DFT results

vdW-DF-cx predicts that orthorhombic WTe5 in #63 has a net magnetic moment μ of 0.0 μ_B/atom. r2SCANh predicts that rhombohedral W6ZnO12 in #148 has a net magnetic moment μ of 0.0 μ_B/atom. r2SCAN+rVV10 gives orthorhombic CdI in #58 a net magnetic moment μ of 0.0 μ_B/atom. HSEsol gives orthorhombic TeSeO4 in #46 a net magnetic moment μ of 0.0 μ_B/atom. r2SCAN predicts that Mn2NSe in I-42d has a net magnetic moment μ of 0.0 μ_B/atom. r2SCAN+rVV10 predicts that orthorhombic Bi2Mg in #58 has a net magnetic moment μ of 0.0 μ_B/atom. r2SCAN+rVV10 gives tetragonal AlReSi in #129 a net magnetic moment μ of 0.0 μ_B/atom. r2SCAN gives orthorhombic Ni3Li in #44 a net magnetic moment μ of 0.4 μ_B/atom. r2SCAN+rVV10 predicts that cubic Sr8HO7 in #225 has a net magnetic moment μ of 0.0 μ_B/atom. r2SCAN gives triclinic SnCa4SrSi2O8I4 in #1 a net magnetic moment μ of 0.0 μ_B/atom. r2SCAN gives full-Heusler SnMnCo2 a net magnetic moment μ of 1.3 μ_B/atom. In the lab, it shows a saturation moment per atom of 1.27 μB. HSE06 predicts that monoclinic stannous selenide in #11 has a net magnetic moment μ of 0.0 μ_B/atom. r2SCAN predicts that Fe2Ga3N5 in Imm2 has a net magnetic moment μ of 0.0 μ_B/atom. r2SCAN+rVV10 gives tetragonal Pb2CdO in #139 a net magnetic moment μ of 0.0 μ_B/atom. HSE06 gives hexagonal Pt3Mg2O8 in #186 a net magnetic moment μ of 0.0 μ_B/atom. HSE06 predicts that tetragonal TaTiO4 in #113 has a net magnetic moment μ of 0.0 μ_B/atom. r2SCAN+rVV10 predicts that monoclinic Ga3N2O2F11 in #14 has a net magnetic moment μ of 0.0 μ_B/atom. r2SCAN+rVV10 predicts that orthorhombic Bi2CdSr2 in #36 has a net magnetic moment μ of 0.0 μ_B/atom. r2SCAN gives triclinic BaLa2HfB4O12 in #2 a net magnetic moment μ of 0.0 μ_B/atom. r2SCAN+rVV10 gives triclinic BiKCl4 in #2 a net magnetic moment μ of 0.0 μ_B/atom. r2SCAN+rVV10 gives hexagonal W2Si3As3SeS3 in #174 a net magnetic moment μ of 0.0 μ_B/atom. r2SCAN gives orthorhombic MgNaRbCl4 in #26 a net magnetic moment μ of 0.0 μ_B/atom. r2SCAN+rVV10 gives orthorhombic TiTeSe2O8 in #39 a net magnetic moment μ of 0.0 μ_B/atom. HSE06 gives tetragonal InHg2CuTe4 in #121 a net magnetic moment μ of 0.0 μ_B/atom. r2SCAN predicts that rhombohedral Cd17La2 in #166 has a net magnetic moment μ of 0.0 μ_B/atom. r2SCAN+rVV10 predicts that hexagonal Ga2HgS2 in #187 has a net magnetic moment μ of 0.0 μ_B/atom. r2SCAN predicts that monoclinic Mo2BaLi2O8 in #15 has a net magnetic moment μ of 0.0 μ_B/atom. r2SCAN predicts that hexagonal Ta3YO6 in #182 has a net magnetic moment μ of 0.0 μ_B/atom. r2SCAN gives hexagonal Ti2B2C in #194 a net magnetic moment μ of 0.0 μ_B/atom. r2SCAN gives rhombohedral TiCrN2 in #166 a net magnetic moment μ of 0.5 μ_B/atom. r2SCAN+rVV10 gives LiLa3Y3Al3Te2Se12 in P3 a net magnetic moment μ of 0.0 μ_B/atom. PBE0 predicts that calcite-type aluminium orthoborate in #167 has a net magnetic moment μ of 0.0 μ_B/atom.